Simulation summary

At the AM05 level, cubic perovskite thallium manganese fluoride shows a calculated energy band gap of 1.88 eV.
At the PBEsol level, Hf3AuN (Pm-3m, no. 221) (+2% biaxial strain in the (110) plane) shows a calculated energy band gap of 0.00 eV.